Task: estimate the r2SCAN+rVV10 result for monolayer phosphorene on Sb(01-12).
Answer: energy per unit area to separate the interface into unrelaxed slabs 0.412 J/m², monolayer–substrate separation 3.34 Å, contact work function 4.30 eV and vacuum level with the sheet relative to that without it 0.209 eV

Q: What does r2SCAN give for orthorhombic MgGeN2 [Pna21]?
A: The electronic dielectric permittivity ε_el (r2SCAN meta-GGA) is 4.63.

Q: What does r2SCAN+rVV10 with HSE06 band edges give for tetragonal Ag2BaGeS4(100) covered by trigonal SrMg2Sb2(0001)?
A: The valence-band edge of SrMg2Sb2 above that of Ag2BaGeS4 is 1.54 eV and the conduction-band edge of SrMg2Sb2 above that of Ag2BaGeS4 is 1.21 eV.

Q: What does HSE06 + spin-orbit coupling give for the interface of GeSn (Sn fraction 0.125) with SiGe (Ge fraction 0.75) on a (001) Ge substrate?
A: The conduction-band edge of Si0.25Ge0.75 above that of Ge0.875Sn0.125 is -0.000226 eV, the valence-band edge of Ge0.875Sn0.125 above that of Si0.25Ge0.75 is 0.405 eV and the computed band gap of Si0.25Ge0.75 is 0.788 eV.

Q: What does r2SCAN+rVV10 give for Fm-3m VN(100) on R-3m RbHoS2(10-14), fit 2?
A: The shortest nearest-neighbor distance across the interface is 2.30 Å and the interface dipole barrier is 0.662 eV.

Task: estimate the r2SCAN+rVV10 with HSE06 band edges result for monolayer HfS3 stacked on monolayer HfSSe.
Answer: conduction-band edge of HfS3 above that of HfSSe 0.148 eV

Q: What does r2SCAN give for MnCoGa [P-3m1]?
A: The volume is 12.7 Å3/atom.

Task: estimate the r2SCAN+rVV10 result for a tetragonal WSi2(001)/tetragonal Ga2Te5(101) stack, lattice match 3 (remark: this method failed a lab check: work of separation).
Answer: ideal work of separation (W_sep) 1.09 J/m²

Task: estimate the r2SCAN+rVV10 with HSE06 band edges result for the Ru(0001)/1L WSi2N4 junction (remark: this method failed a lab check: a barrier's change between two contacts, against spectra).
Answer: n-type Schottky barrier height 0.933 eV and p-type Schottky barrier height 1.76 eV

Q: What does r2SCAN give for YFe4Si2 [Pnnm]?
A: The MCIA on the silicon (111) substrate for mismatch up to 2% is 154 Å² and the misfit strain for the best simple lattice match to Si(111) is 2.1 %.

Task: estimate the r2SCAN+rVV10 with HSE06 band edges result for tetragonal AgGaSe2(101) covered by NaCl-type KH(110).
Answer: valence-band edge of KH above that of AgGaSe2 -0.768 eV and conduction-band edge of KH above that of AgGaSe2 2.35 eV

Q: What does r2SCAN+rVV10 give for a hexagonal C(0001)/rhombohedral KNdS2(10-14) stack?
A: The shortest nearest-neighbor distance across the interface is 3.39 Å and the interface dipole barrier is -0.354 eV.

Q: What does r2SCAN+rVV10 give for monolayer ZrS3 stacked on monolayer MoS2?
A: The interlayer binding energy is 17.4 meV/Å², the interlayer distance d is 3.35 Å and the interfacial dipole step ΔV is -0.0474 eV.

Q: What does HSE06 with r2SCAN's spin-orbit shift give for monolayer SnS stacked on monolayer BiTeBr (remark: unreliable, as it has next to no gap)?
A: The computed band gap of BiTeBr is 1.41 eV and the computed band gap of SnS is 2.13 eV.

Task: estimate the r2SCAN+rVV10 result for a cubic ScN(100)/cubic HfPdSn(100) stack.
Answer: ideal work of separation (W_sep) 1.09 J/m², shortest nearest-neighbor distance across the interface 2.12 Å and interface dipole barrier -0.540 eV

Task: estimate the r2SCAN+rVV10 result for an orthorhombic TiSi(110)/face-centered cubic Au(111) stack.
Answer: ideal work of separation (W_sep) 2.62 J/m², shortest nearest-neighbor distance across the interface 2.45 Å and CPD -1.18 eV

Task: estimate the HSE06 + spin-orbit coupling result for the interface of CdZnO (Cd fraction 0.25) with ZnO on a (0001) ZnO substrate.
Answer: conduction-band edge of ZnO above that of Cd0.25Zn0.75O 0.550 eV, computed band gap of Cd0.25Zn0.75O 1.86 eV and computed band gap of ZnO 2.47 eV

Task: estimate the r2SCAN result for a Sc0.7B0.3O1.5 gate dielectric on 4H-SiC (remark: a learned potential made the glass).
Answer: dielectric film density 2.96 g/cm3 and electronic contribution to the insulator's dielectric constant 3.35

Q: What does r2SCAN give for amorphous SiO2/HfO2 with an oxide layer of 50% In and 50% Sr (remark: a learned potential made the glass)?
A: The thickness increase is 2.42 Å and the formation energy per cation from the crystalline oxide is -0.475 eV.

Q: What does r2SCAN+rVV10 give for Fm-3m CaTe(100) on I-42d ZnSnSb2(100)?
A: The ideal work of separation (W_sep) is 0.302 J/m², the shortest nearest-neighbor distance across the interface is 3.21 Å and the interface dipole barrier is -0.102 eV.

Q: What does r2SCAN+rVV10 with HSE06 band edges give for GeI2 on ZrS3?
A: The conduction-band edge of GeI2 above that of ZrS3 is 1.02 eV.

Q: What does r2SCAN+rVV10 with HSE06 band edges give for trigonal TiS2(0001) covered by cubic CdSe(110)?
A: The valence-band edge of CdSe above that of TiS2 is -0.0538 eV and the conduction-band edge of CdSe above that of TiS2 is 0.722 eV.

Q: What does r2SCAN+rVV10 give for a hexagonal LiPd(10-11)/cubic MgAl2O4(111) stack, lattice match 3?
A: The shortest nearest-neighbor distance across the interface is 1.83 Å and the interface dipole barrier is 2.01 eV.

Task: estimate the r2SCAN+rVV10 result for a B1 MgO(100)/cubic ZnAl2O4(100) stack.
Answer: shortest nearest-neighbor distance across the interface 1.80 Å and interface dipole barrier -0.712 eV